Calculated properties

| formula | case | functional | remark | isotropic average Tr(A)/3 of the ⁶⁹Ga hyperfine tensor [MHz] | principal ⁶⁹Ga hyperfine coupling constant of smallest magnitude [MHz] | ⁶⁹Ga hyperfine coupling Ayy (intermediate-magnitude principal value) [MHz] | largest-magnitude ⁶⁹Ga A-tensor principal component [MHz] |
|---|---|---|---|---|---|---|---|
| a-GaZnO (Ga:Zn = 5:1) | Ga atom (neighbours O at 1.78, 1.85, 1.86 and 1.88 Å; nearest metal Ga at 3.05 Å; 2.3 Å from the defect) at an O vacancy with two H 3.8 and 4.0 Å away (charge +1; as unbonded H and H on metal; the missing O was bonded to 3 Ga; the metals nearest to the vacant site are Ga at 1.7 Å, Ga at 2.1 Å, Ga at 2.5 Å, Ga at 3.0 Å and Ga at 3.4 Å) | r2SCAN | a learned potential made the glass; this method's Ga and In couplings were 30 to 70% too small in two measured radicals; the isotropic part lacks core polarization; this form is never the stable one in HSE06 | -111 | -106 | -112 | -114 |